Relaxed structures from a DFT study of Si2H6 adsorbed on Si-terminated tetragonal MoSi2(112) precovered with 6.5 Br per nm²

They can include metastable forms and reference structures, such as a clean host or a free molecule. Learned potentials proposed many of the starting structures, and made any amorphous part.

A slab (Br8H6Mo24Si62), relaxed in rev-vdW-DF2 with the first 48 atoms held:
100
Lattice="12.8556 0 0 -3.222 9.6417 0 0 0 27.5" pbc="T T F"
Si 3.178 3.18 6
Si 9.606 3.18 6
Si -0.039 6.394 6
Si 6.389 6.394 6
Si 3.172 9.608 6
Si 9.6 9.608 6
Si 5.609 2.397 6.673
Si 12.036 2.397 6.673
Si 2.392 5.611 6.673
Si 8.82 5.611 6.673
Si -0.825 8.825 6.673
Si 5.603 8.825 6.673
Mo 1.581 1.583 7.321
Mo 8.009 1.583 7.321
Mo 4.793 4.797 7.321
Mo 11.22 4.797 7.321
Mo 1.576 8.011 7.321
Mo 8.004 8.011 7.321
Si 3.982 0.769 7.968
Si 10.41 0.769 7.968
Si 0.765 3.983 7.968
Si 7.193 3.983 7.968
Si 3.977 7.197 7.968
Si 10.404 7.197 7.968
Si 3.196 3.199 8.641
Si 9.624 3.199 8.641
Si -0.02 6.413 8.641
Si 6.407 6.413 8.641
Si 3.191 9.627 8.641
Si 9.619 9.627 8.641
Mo 5.597 2.385 9.289
Mo 12.024 2.385 9.289
Mo 2.38 5.599 9.289
Mo 8.808 5.599 9.289
Mo -0.836 8.813 9.289
Mo 5.591 8.813 9.289
Si 1.57 1.571 9.937
Si 7.997 1.571 9.937
Si 4.781 4.785 9.937
Si 11.209 4.785 9.937
Si 1.564 7.999 9.937
Si 7.992 7.999 9.937
Si 4 0.787 10.609
Si 10.428 0.787 10.609
Si 0.784 4.001 10.609
Si 7.212 4.001 10.609
Si 3.995 7.215 10.609
Si 10.423 7.215 10.609
Mo 3.207 3.196 11.243
Mo 9.608 3.199 11.243
Mo -0.036 6.407 11.256
Mo 6.409 6.393 11.282
Mo 3.202 9.632 11.253
Mo 9.616 9.608 11.269
Si 2.417 5.607 11.849
Si 5.611 2.4 11.868
Si 12.002 2.399 11.892
Si 8.752 5.661 11.882
Si -0.833 8.819 11.864
Si 5.624 8.834 11.878
Si 8.038 1.622 12.6
Si -1.473 4.742 12.579
Si 1.597 1.57 12.737
Si 4.794 4.778 12.721
Si 1.578 8 12.747
Si 8.027 8.018 12.787
Mo 4.011 0.776 13.103
Mo 0.848 4.001 13.12
Mo 3.978 7.223 13.096
Mo 10.432 0.802 13.183
Mo -2.375 7.251 13.225
Mo 7.219 3.934 13.259
Si 3.213 3.146 13.828
Si 0.044 6.344 13.838
Si 6.266 6.637 13.842
Si 3.184 9.584 13.818
Si 9.644 9.574 13.843
Si 9.543 4.86 13.981
Si -0.464 2.243 14.47
Si 5.627 2.26 14.483
Si 9.287 2.602 14.543
Si 2.528 5.599 14.46
Si -0.519 8.748 14.459
Si 5.518 8.957 14.524
Br 6.688 5.203 15.628
Br 9.963 6.379 15.759
Br 5.349 2.169 16.733
Br -0.186 2.45 16.702
Br 2.542 5.607 16.72
Br -0.493 8.778 16.72
Br 9 2.612 16.787
Br 5.368 8.609 16.765
H 8.695 8.923 16.99
Si 8.646 8.882 18.484
H 6.856 6.22 18.709
H 9.229 5.754 18.817
H 10.837 0.206 18.967
H -2.876 9.297 19.016
Si 8.162 6.712 19.244
H 8.094 6.699 20.736

A slab (Br8H6Mo24Si62), relaxed in rev-vdW-DF2 with the first 48 atoms held:
100
Lattice="12.8556 0 0 -3.222 9.6417 0 0 0 27.5" pbc="T T F"
Si 3.178 3.18 6
Si 9.606 3.18 6
Si -0.039 6.394 6
Si 6.389 6.394 6
Si 3.172 9.608 6
Si 9.6 9.608 6
Si 5.609 2.397 6.673
Si 12.036 2.397 6.673
Si 2.392 5.611 6.673
Si 8.82 5.611 6.673
Si -0.825 8.825 6.673
Si 5.603 8.825 6.673
Mo 1.581 1.583 7.321
Mo 8.009 1.583 7.321
Mo 4.793 4.797 7.321
Mo 11.22 4.797 7.321
Mo 1.576 8.011 7.321
Mo 8.004 8.011 7.321
Si 3.982 0.769 7.968
Si 10.41 0.769 7.968
Si 0.765 3.983 7.968
Si 7.193 3.983 7.968
Si 3.977 7.197 7.968
Si 10.404 7.197 7.968
Si 3.196 3.199 8.641
Si 9.624 3.199 8.641
Si -0.02 6.413 8.641
Si 6.407 6.413 8.641
Si 3.191 9.627 8.641
Si 9.619 9.627 8.641
Mo 5.597 2.385 9.289
Mo 12.024 2.385 9.289
Mo 2.38 5.599 9.289
Mo 8.808 5.599 9.289
Mo -0.836 8.813 9.289
Mo 5.591 8.813 9.289
Si 1.57 1.571 9.937
Si 7.997 1.571 9.937
Si 4.781 4.785 9.937
Si 11.209 4.785 9.937
Si 1.564 7.999 9.937
Si 7.992 7.999 9.937
Si 4 0.787 10.609
Si 10.428 0.787 10.609
Si 0.784 4.001 10.609
Si 7.212 4.001 10.609
Si 3.995 7.215 10.609
Si 10.423 7.215 10.609
Mo 3.206 3.194 11.234
Mo 9.609 3.201 11.244
Mo -0.033 6.409 11.273
Mo 6.408 6.392 11.272
Mo 3.204 9.63 11.259
Mo 9.615 9.61 11.255
Si 5.61 2.399 11.868
Si 12.005 2.406 11.891
Si 2.414 5.61 11.853
Si 8.753 5.658 11.879
Si -0.83 8.815 11.861
Si 5.625 8.831 11.876
Si 8.039 1.62 12.598
Si -1.472 4.749 12.602
Si 1.59 1.568 12.725
Si 4.79 4.769 12.716
Si 1.583 8.002 12.761
Si 8.016 8.016 12.782
Mo 4.007 0.775 13.101
Mo 0.852 3.998 13.126
Mo 3.99 7.219 13.105
Mo 10.435 0.807 13.172
Mo -2.389 7.261 13.221
Mo 7.217 3.933 13.258
Si 3.216 3.118 13.811
Si 6.282 6.597 13.836
Si 3.199 9.566 13.833
Si 9.627 9.588 13.815
Si 0.054 6.357 13.882
Si 9.53 4.88 13.995
Si -0.622 8.821 14.447
Si 5.658 2.222 14.481
Si -0.471 2.256 14.479
Si 9.287 2.609 14.534
Si 2.627 5.509 14.454
Si 5.598 8.913 14.52
Br 6.66 5.167 15.633
Br 9.863 6.453 15.755
Br 5.349 2.135 16.723
Br -0.284 2.364 16.722
Br 2.884 5.208 16.693
Br -0.944 9.156 16.67
Br 8.96 2.612 16.773
Br 5.691 8.601 16.762
H 2.227 8.385 16.986
H -0.212 5.958 17.284
Si 1.928 8.084 18.42
Si 0.248 6.439 18.622
H 3.189 7.624 19.078
H 1.495 9.353 19.084
H -0.941 6.986 19.348
H 0.755 5.26 19.389

A slab (Br8H6Mo24Si62), relaxed in rev-vdW-DF2 with the first 48 atoms held:
100
Lattice="12.8556 0 0 -3.222 9.6417 0 0 0 27.5" pbc="T T F"
Si 3.178 3.18 6
Si 9.606 3.18 6
Si -0.039 6.394 6
Si 6.389 6.394 6
Si 3.172 9.608 6
Si 9.6 9.608 6
Si 5.609 2.397 6.673
Si 12.036 2.397 6.673
Si 2.392 5.611 6.673
Si 8.82 5.611 6.673
Si -0.825 8.825 6.673
Si 5.603 8.825 6.673
Mo 1.581 1.583 7.321
Mo 8.009 1.583 7.321
Mo 4.793 4.797 7.321
Mo 11.22 4.797 7.321
Mo 1.576 8.011 7.321
Mo 8.004 8.011 7.321
Si 3.982 0.769 7.968
Si 10.41 0.769 7.968
Si 0.765 3.983 7.968
Si 7.193 3.983 7.968
Si 3.977 7.197 7.968
Si 10.404 7.197 7.968
Si 3.196 3.199 8.641
Si 9.624 3.199 8.641
Si -0.02 6.413 8.641
Si 6.407 6.413 8.641
Si 3.191 9.627 8.641
Si 9.619 9.627 8.641
Mo 5.597 2.385 9.289
Mo 12.024 2.385 9.289
Mo 2.38 5.599 9.289
Mo 8.808 5.599 9.289
Mo -0.836 8.813 9.289
Mo 5.591 8.813 9.289
Si 1.57 1.571 9.937
Si 7.997 1.571 9.937
Si 4.781 4.785 9.937
Si 11.209 4.785 9.937
Si 1.564 7.999 9.937
Si 7.992 7.999 9.937
Si 4 0.787 10.609
Si 10.428 0.787 10.609
Si 0.784 4.001 10.609
Si 7.212 4.001 10.609
Si 3.995 7.215 10.609
Si 10.423 7.215 10.609
Mo 3.206 3.196 11.245
Mo 9.608 3.2 11.244
Mo -0.036 6.406 11.26
Mo 6.407 6.393 11.276
Mo 3.204 9.632 11.257
Mo 9.617 9.608 11.255
Si 5.61 2.399 11.87
Si 12.006 2.4 11.895
Si 2.415 5.606 11.852
Si 8.752 5.66 11.877
Si -0.831 8.82 11.862
Si 5.625 8.833 11.877
Si 8.04 1.622 12.605
Si -1.477 4.742 12.588
Si 1.599 1.57 12.734
Si 4.791 4.775 12.72
Si 1.579 7.998 12.754
Si 8.017 8.018 12.776
Mo 4.011 0.774 13.104
Mo 0.846 4 13.129
Mo 3.983 7.221 13.101
Mo 10.439 0.803 13.174
Mo -2.381 7.258 13.215
Mo 7.216 3.935 13.261
Si 3.216 3.14 13.832
Si 0.039 6.341 13.847
Si 6.273 6.607 13.84
Si 3.199 9.575 13.826
Si 9.642 9.576 13.813
Si 9.527 4.883 13.987
Si -0.437 2.227 14.49
Si 5.647 2.235 14.483
Si 9.306 2.616 14.537
Si 2.538 5.588 14.462
Si -0.525 8.744 14.458
Si 5.574 8.929 14.523
Br 6.649 5.173 15.638
Br 9.842 6.476 15.732
Br 5.37 2.131 16.733
Br -0.182 2.156 16.734
Br 2.562 5.605 16.723
Br -0.534 8.791 16.721
Br 9.023 2.648 16.784
Br 5.621 8.621 16.769
H -0.778 5.321 17.688
H 8.557 5.48 18.733
H 9.473 7.721 18.806
Si -1.124 5.475 19.13
Si 9.571 6.353 19.402
H -1.036 4.136 19.789
H -0.125 6.386 19.767
H 9.232 6.443 20.854

A slab (Br8H6Mo24Si62), relaxed in rev-vdW-DF2 with the first 48 atoms held:
100
Lattice="12.8556 0 0 -3.222 9.6417 0 0 0 27.5" pbc="T T F"
Si 3.178 3.18 6
Si 9.606 3.18 6
Si -0.039 6.394 6
Si 6.389 6.394 6
Si 3.172 9.608 6
Si 9.6 9.608 6
Si 5.609 2.397 6.673
Si 12.036 2.397 6.673
Si 2.392 5.611 6.673
Si 8.82 5.611 6.673
Si -0.825 8.825 6.673
Si 5.603 8.825 6.673
Mo 1.581 1.583 7.321
Mo 8.009 1.583 7.321
Mo 4.793 4.797 7.321
Mo 11.22 4.797 7.321
Mo 1.576 8.011 7.321
Mo 8.004 8.011 7.321
Si 3.982 0.769 7.968
Si 10.41 0.769 7.968
Si 0.765 3.983 7.968
Si 7.193 3.983 7.968
Si 3.977 7.197 7.968
Si 10.404 7.197 7.968
Si 3.196 3.199 8.641
Si 9.624 3.199 8.641
Si -0.02 6.413 8.641
Si 6.407 6.413 8.641
Si 3.191 9.627 8.641
Si 9.619 9.627 8.641
Mo 5.597 2.385 9.289
Mo 12.024 2.385 9.289
Mo 2.38 5.599 9.289
Mo 8.808 5.599 9.289
Mo -0.836 8.813 9.289
Mo 5.591 8.813 9.289
Si 1.57 1.571 9.937
Si 7.997 1.571 9.937
Si 4.781 4.785 9.937
Si 11.209 4.785 9.937
Si 1.564 7.999 9.937
Si 7.992 7.999 9.937
Si 4 0.787 10.609
Si 10.428 0.787 10.609
Si 0.784 4.001 10.609
Si 7.212 4.001 10.609
Si 3.995 7.215 10.609
Si 10.423 7.215 10.609
Mo 3.207 3.196 11.243
Mo 9.608 3.199 11.243
Mo -0.036 6.407 11.256
Mo 6.409 6.393 11.282
Mo 3.202 9.632 11.253
Mo 9.615 9.608 11.269
Si 2.417 5.607 11.849
Si 5.611 2.4 11.868
Si 12.002 2.4 11.892
Si 8.752 5.662 11.882
Si -0.833 8.818 11.864
Si 5.624 8.834 11.879
Si 8.038 1.622 12.6
Si -1.473 4.742 12.579
Si 1.597 1.571 12.736
Si 4.794 4.778 12.721
Si 1.578 8 12.747
Si 8.027 8.018 12.786
Mo 4.011 0.777 13.104
Mo 0.848 4.001 13.12
Mo 3.977 7.223 13.096
Mo 10.432 0.802 13.183
Mo -2.376 7.251 13.225
Mo 7.219 3.934 13.259
Si 3.213 3.146 13.828
Si 0.044 6.344 13.838
Si 6.265 6.637 13.843
Si 3.184 9.584 13.818
Si 9.644 9.573 13.842
Si 9.543 4.859 13.98
Si -0.463 2.242 14.47
Si 5.629 2.258 14.483
Si 9.288 2.602 14.544
Si 2.528 5.599 14.46
Si -0.518 8.747 14.459
Si 5.517 8.958 14.524
Br 6.685 5.202 15.629
Br 9.961 6.379 15.758
Br 5.35 2.167 16.733
Br -0.184 2.45 16.701
Br 2.54 5.605 16.72
Br -0.492 8.775 16.721
Br 9.002 2.615 16.788
Br 5.362 8.612 16.765
H 8.68 8.928 16.982
Si 8.634 8.888 18.477
H 6.827 6.24 18.711
H 9.198 5.757 18.807
H 10.833 0.219 18.961
H -2.883 9.294 19.004
Si 8.139 6.723 19.239
H 8.078 6.712 20.732
